Simulation summary

HSE06 gives a pair made of Mg substituting for Ga and a vacancy on the P sublattice in zinc-blende GaP (charge -3, spin 1/2, about Cs symmetry, nucleus: P with 3 Ga at 2.33 to 2.34 Å and 1 Mg at 2.59 Å, 4.28 Å from the atom with the most spin, mean of 2 alike) (remark: the isotropic part lacks core polarization) an isotropic ³¹P hyperfine coupling a of 29.5 MHz and an axial ³¹P hyperfine coupling b (A∥ = a + 2b) of 3.01 MHz.